DFT results

According to r2SCAN, the nitrogen–nitrogen complex (N_i–N_i) in baddeleyite-type hafnium dioxide (charge 0) has a Bader charge of O (one atom 2.2 Å from the defect's centre) of -1.20 e, a Bader charge of O (one atom 2.3 Å from the defect's centre) of -1.23 e, a Bader charge of O (one atom 2.4 Å from the defect's centre) of -1.29 e, a Bader charge of Hf (one atom 2.4 Å from the defect's centre) of 2.64 e, a Bader charge of O (one atom 2.5 Å from the defect's centre) of -1.34 e and a Bader charge of Hf (one atom 2.5 Å from the defect's centre) of 2.64 e.

At the r2SCAN level, an aluminum-on-hafnium substitution in hafnium zirconate (HfZrO4) (Pc) (polar orthorhombic phase, Hf and Zr in alternate (001) planes, charge -1, atom: O with 1 Al at 2.04 Å, 2 Zr at 2.10 to 2.26 Å and 1 Hf at 2.33 Å, 2.0 Å from the defect) shows a Bader charge of O (ground state) of -1.42 e and a change in the Bader charge of O (from the perfect crystal) of -0.08 e.

At the r²SCAN on r²SCAN+rVV10 geometries level, a surface O atom (bonded to Si, and to Hf of the adsorbate; 0.3 Å below the adsorbate-free surface's top heavy atom) beside the adsorbed product of the step O-Hf(NEtMe)3* + iPrOH → O-Hf(NEtMe)2(OiPr)* + HNEtMe (earlier: Hf(NEtMe)4 binds at O-H and loses NEtMe as HNEtMe) on α-cristobalite SiO2(101) slab with single (Q3) silanols at a coverage of 4.9 nm⁻² (coverage 0.61 per nm²) (remark: the product may have lower forms) shows a Bader charge of O (ground state) of -1.49 e and a Bader charge of O (with the core hole, counting its charge) of -0.84 e.

At the r²SCAN on r²SCAN+rVV10 geometries level, a surface O atom (bonded to 3 Zr, and to W of the adsorbate; 0.5 Å below the adsorbate-free surface's top heavy atom) beside reacted WF6 (split into F5W (on O and Zr) and F (on Zr)) on bare (-111) surface of monoclinic ZrO2 (coverage 0.75 per nm²) (remark: other products may be lower) shows a Bader charge of O (ground state) of -1.22 e and a Bader charge of O (with the core hole, counting its charge) of -0.78 e.

According to r²SCAN on r²SCAN+rVV10 geometries, a surface O atom (bonded to 2 Ti; 0.9 Å below the surface's top heavy atom; one of 6 alike) of fluorinated anatase TiO2(001), with 4.7 terminal F per nm² (remark: the real surface's full reconstruction is left out) has a Bader charge of O (ground state) of -1.07 e and a Bader charge of O (with the core hole, counting its charge) of -0.68 e.

According to r²SCAN on r²SCAN+rVV10 geometries, an O atom (in AlClHO; bonded to H and Al, and to Zn of the surface) of the adsorbed product of the step O-AlMeCl* + H2O → O-AlCl(OH)* + CH4 (earlier: AlMe2Cl monomer binds at O-H and loses Me as CH4) on amorphous InGaZnO4 with 6.9 OH per nm² (coverage 0.86 per nm²) (remark: one small patch, and a learned potential made the glass; the surface is metastable, as it has a lower form; the product may have lower forms) has a Bader charge of O (ground state) of -1.44 e, a Bader charge of O (with the core hole, counting its charge) of -0.84 e and an adsorbate's gain of Bader electrons with the core hole (which overstates the charge transfer) of 0.17.

According to r²SCAN on r²SCAN+rVV10 geometries, an O atom (bonded to W) of intact adsorbed WOCl4 on amorphous Al2O3 with 7.2 OH groups/nm² (coverage 0.90 per nm²) (remark: one small patch, and a learned potential made the glass; the surface is metastable, as it has a lower form; a bond of the surface opens; less sure, as electrons probably drifted into a level that the hole pulls down) has a Bader charge of O (with the core hole, counting its charge) of -0.50 e and an adsorbate's gain of Bader electrons with the core hole (which overstates the charge transfer) of 0.17.

At the r2SCAN level, an O atom (bonded to 4 Zr at 2.05 to 2.50 Å; 4.4 Å into the amorphous ZrO2 from the electrode's outer plane) in a stack of TiN(001)/amorphous ZrO2/TiN(001) (remark: one small model of the interface; the stack has a lower, rebuilt form) shows a Bader charge of O (ground state) of -1.34 e and a gain of electrons on the atom with a core hole (in the bands within about 1 eV of the Fermi level) of 0.00.

According to r²SCAN on r²SCAN+rVV10 geometries, an O atom (in C5H7O2; bonded to C, and to Al of the surface; O-C 1.37 Å, O-surface Al 1.75 Å) of reacted acetylacetone (enol) (split into C5H7O2 (on Al and N) and H (on N)) on bare AlN(10-10) (coverage 1.08 per nm²) (remark: other products may be lower) has a Bader charge of O (ground state) of -1.38 e, a Bader charge of O (with the core hole, counting its charge) of -0.79 e and an adsorbate's gain of Bader electrons with the core hole (which overstates the charge transfer) of 0.17.

At the r²SCAN on r²SCAN+rVV10 geometries level, a surface O atom (bonded to 3 Sn; 2.6 Å below the surface's top heavy atom; one of 6 alike) of clean rutile SnO2(110) shows a Bader charge of O (ground state) of -1.30 e and a Bader charge of O (with the core hole, counting its charge) of -0.81 e.

According to r2SCAN, an O atom (bonded to 4 Hf at 2.09 to 2.55 Å and 1 Ti at 2.42 Å; 2.4 Å into the amorphous HfO2 from the electrode's outer plane) in a stack of amorphous HfO2 between Ti3AlC(001) electrodes (remark: one small model of the interface; the stack's own moments are left out) has a Bader charge of O (ground state) of -1.44 e and a gain of electrons on the atom with a core hole (in the bands within about 1 eV of the Fermi level) of 0.01.

According to r²SCAN on r²SCAN+rVV10 geometries, a surface O atom (bonded to 3 La, and to Mo of the adsorbate; 0.7 Å below the adsorbate-free surface's top heavy atom) beside the adsorbed product of the step O-H* + MoO2Cl2 → O-MoO2Cl* + HCl on hydroxylated hexagonal La2O3(0001), with 10.0 OH per nm² (coverage 0.83 per nm²) (remark: one of several forms of this termination; the surface is metastable, as it has a lower form; the product may have lower forms) has a Bader charge of O (ground state) of -1.11 e.

At the r²SCAN on r²SCAN+rVV10 geometries level, an O atom (bonded to Ru, and to N of the surface) of intact adsorbed RuO4 on amorphous Si3N4 with 4.3 NH2 and 4.3 NH per nm² (coverage 0.86 per nm²) (remark: one small patch, and a learned potential made the glass; the surface is metastable, as it has a lower form; a bond of the surface opens; less sure, as electrons probably drifted into a level that the hole pulls down) shows a Bader charge of O (with the core hole, counting its charge) of -0.41 e and an adsorbate's gain of Bader electrons with the core hole (which overstates the charge transfer) of 0.54.

At the r²SCAN on r²SCAN+rVV10 geometries level, an O atom (bonded to 3 Co of the surface) of adsorbed atomic O on bare Co(0001) (coverage 1.19 per nm²) shows a Bader charge of O (ground state) of -0.96 e, a Bader charge of O (with the core hole, counting its charge) of -0.71 e, a local spin moment of O (ground state) of 0.19 μB, a local spin moment of O (with the core hole) of 0.10 μB and an adsorbate's gain of Bader electrons with the core hole (which overstates the charge transfer) of 0.74.

At the r2SCAN level, an O atom (bonded to 3 Hf at 2.04 to 2.16 Å; 4.8 Å into the amorphous HfO2 from the electrode's outer plane) in a stack of HfO2 (amorphous) between the (111) faces of two platinum electrodes (remark: one small model of the interface; the stack has a lower, rebuilt form) shows a Bader charge of O (ground state) of -1.35 e and a gain of electrons on the atom with a core hole (in the bands within about 1 eV of the Fermi level) of 0.00.

At the r2SCAN level, an arsenic-on-oxygen substitution in bixbyite indium sesquioxide (charge +1, atom: O with 1 As at 1.88 Å and 2 In at 2.20 to 2.21 Å, 1.9 Å from the defect) shows a Bader charge of O (ground state) of -1.22 e and a change in the Bader charge of O (from the perfect crystal) of 0.07 e.

At the r²SCAN on r²SCAN+rVV10 geometries level, an O atom (in CHO2; bonded to C, and to 2 Mo of the surface) of reacted HCOOH (split into CHO2 (on Mo) and H (on O)) on p(2×1)-O/Mo(110) (0.5 ML, threefold hollow) (coverage 0.89 per nm²) (remark: other products may be lower) shows a Bader charge of O (ground state) of -1.22 e, a Bader charge of O (with the core hole, counting its charge) of -0.76 e and an adsorbate's gain of Bader electrons with the core hole (which overstates the charge transfer) of 0.58.

At the r²SCAN on r²SCAN+rVV10 geometries level, an O atom (bonded to H and C; donating an H bond to O) of intact adsorbed HCOOH on Ir(111), with a quarter layer of O in fcc hollows (2×2) (coverage 0.98 per nm²) shows a Bader charge of O (ground state) of -1.22 e, a Bader charge of O (with the core hole, counting its charge) of -0.74 e and an adsorbate's gain of Bader electrons with the core hole (which overstates the charge transfer) of 0.51.

At the r2SCAN level, the boron–hydrogen complex (B_Si–H_i) in sinoite (disilicon dinitride oxide) (charge 0) shows a Bader charge of O (one atom 1.3 Å from the defect's centre) of -1.46 e, a Bader charge of N (one atom 1.6 Å from the defect's centre) of -2.27 e, a Bader charge of N (one atom 2.1 Å from the defect's centre) of -2.27 e, a Bader charge of N (one atom 2.3 Å from the defect's centre) of -2.27 e, a Bader charge of Si (one atom 2.7 Å from the defect's centre) of 3.12 e and a Bader charge of Si (one atom 2.8 Å from the defect's centre) of 3.12 e.

At the r²SCAN on r²SCAN+rVV10 geometries level, a surface O atom (bonded to H and Si; level with the surface's top heavy atom; one of 9 alike) of Si(111), with one OH on each top Si atom (remark: an idealized termination) shows a Bader charge of O (ground state) of -1.43 e and a Bader charge of O (with the core hole, counting its charge) of -0.90 e.

According to r2SCAN, a nitrogen-on-oxygen substitution in β-gallia (charge -1, on the O site with 4 Ga at 1.87 to 2.07 Å) has a Bader charge of O (mean over 2 atoms 3.0 Å from the defect's centre) of -1.30 e and a Bader charge of O (mean over 2 atoms 3.1 Å from the defect's centre) of -1.31 e.